Calculated properties

Formula & Space group & Case & Theory & Remark & Result \\
\hline
ZrNi$_{2}$Al$_{5}$ & #139 & (101) single crystal, in-plane transport perpendicular to [010], fully diffuse surface scattering (p = 0) & r2SCAN + a Boltzmann size-effect model & not checked against measurements; its bulk resistivity comes from a calculation that missed its lab check & 295 K resistivity of a square nanowire, 5 nm × 5 nm cross-section 111 uOhm cm; 295 K resistivity of a square nanowire, 10 nm × 10 nm cross-section 68.0 uOhm cm; 295 K resistivity of a square nanowire, 20 nm × 20 nm cross-section 46.1 uOhm cm \\
MoPt2-type VNi$_{2}$ & - & (001) single crystal, in-plane transport perpendicular to [100], fully diffuse surface scattering (p = 0) & r2SCAN + a Boltzmann size-effect model & not checked against measurements; its bulk resistivity comes from a calculation that missed its lab check & 295 K resistivity of a square nanowire, 5 nm × 5 nm cross-section 27.8 uOhm cm; 295 K resistivity of a square nanowire, 10 nm × 10 nm cross-section 20.5 uOhm cm; 295 K resistivity of a square nanowire, 20 nm × 20 nm cross-section 16.9 uOhm cm \\
Mg$_{2}$Cu & #70 & top-surface normal (010), J in the surface plane, J ⊥ [100], single crystal, p = 0, cell setting a < b < c & r2SCAN + a Boltzmann size-effect model & not checked against measurements; its bulk resistivity comes from a calculation that missed its lab check & 295 K resistivity of a square nanowire, 5 nm × 5 nm cross-section 47.5 uOhm cm; 295 K resistivity of a square nanowire, 10 nm × 10 nm cross-section 27.3 uOhm cm; 295 K resistivity of a square nanowire, 20 nm × 20 nm cross-section 17.1 uOhm cm \\
Cu3Au-type PdCu$_{3}$ & - & (111) single crystal, in-plane transport perpendicular to [10-1], fully diffuse surface scattering (p = 0) & r2SCAN + a Boltzmann size-effect model & not checked against measurements; its bulk resistivity comes from a calculation that missed its lab check & 295 K resistivity of a square nanowire, 5 nm × 5 nm cross-section 19.9 uOhm cm; 295 K resistivity of a square nanowire, 10 nm × 10 nm cross-section 11.4 uOhm cm; 295 K resistivity of a square nanowire, 20 nm × 20 nm cross-section 7.02 uOhm cm \\
β1-Ni$_{3}$Si & - & orientation-averaged, single crystal, diffuse surface scattering (p = 0) & r2SCAN + a Boltzmann size-effect model & not checked against measurements; its bulk resistivity comes from a calculation that missed its lab check & 295 K resistivity of a square nanowire, 5 nm × 5 nm cross-section 87.7 uOhm cm; 295 K resistivity of a square nanowire, 10 nm × 10 nm cross-section 61.5 uOhm cm; 295 K resistivity of a square nanowire, 20 nm × 20 nm cross-section 48.2 uOhm cm; 295 K resistivity of a square nanowire, 50 nm × 50 nm cross-section 40.3 uOhm cm \\
IrO$_{2}$ & #136 & orientation-averaged, single crystal, diffuse surface scattering (p = 0) & RPBE + a Boltzmann size-effect model & not checked against measurements; its bulk resistivity comes from a calculation that missed its lab check & 295 K resistivity of a square nanowire, 5 nm × 5 nm cross-section 35.1 uOhm cm; 295 K resistivity of a square nanowire, 10 nm × 10 nm cross-section 22.5 uOhm cm; 295 K resistivity of a square nanowire, 20 nm × 20 nm cross-section 16.1 uOhm cm; 295 K resistivity of a square nanowire, 50 nm × 50 nm cross-section 12.3 uOhm cm \\
SrAg$_{2}$Ge$_{2}$ & #139 & single-crystalline, (111) top surface, I ∥ [1-10], specularity parameter p = 0 at all surfaces & r2SCAN + a Boltzmann size-effect model & not checked against measurements; its bulk resistivity comes from a calculation that missed its lab check & 295 K resistivity of a square nanowire, 5 nm × 5 nm cross-section 54.5 uOhm cm; 295 K resistivity of a square nanowire, 10 nm × 10 nm cross-section 34.8 uOhm cm; 295 K resistivity of a square nanowire, 20 nm × 20 nm cross-section 24.8 uOhm cm \\
half-Heusler MgCuSn & - & orientation-averaged, single crystal, diffuse surface scattering (p = 0) & PBEsol + a Boltzmann size-effect model & not checked against measurements; its bulk resistivity comes from a calculation that missed its lab check & 295 K resistivity of a square nanowire, 5 nm × 5 nm cross-section 25.9 uOhm cm; 295 K resistivity of a square nanowire, 10 nm × 10 nm cross-section 15.7 uOhm cm; 295 K resistivity of a square nanowire, 20 nm × 20 nm cross-section 10.5 uOhm cm; 295 K resistivity of a square nanowire, 50 nm × 50 nm cross-section 7.32 uOhm cm \\